We ran optB88-vdW//rev-vdW-DF2 on the reaction MoHCp(CO)3* + O* → MoH(cyclo[CCHCHCHCH])(CO)3* + OH* on Mo(110) precovered with 11.4 O per nm² (in-plane cell area 1.75 nm²) (remark: the same calculation in rev-vdW-DF2 missed its lab check on clean surfaces' barriers; the layer has a lower arrangement that the search missed; the barrier may be far too high, as the path may not begin at the reactant's lowest pose; the layer rearranges into a higher form than its reference, and a lower one may exist; the clean surface's cell may differ in width) and found that its ΔE_a,app (covered − clean), with gas-phase reference states is 2.71 eV.
When CH3CH(CH3)OH* → CH3CH(CH2)OH* + H* on Ru(0001) precovered with 1.3 cod nm⁻² (1.59 nm² cell, cod: 1,5-cyclooctadiene) is calculated with RPBE//rev-vdW-DF2 (remark: the clean surface's cell may differ in width), the ΔE_a,app (covered − clean), with gas-phase reference states is 0.48 eV.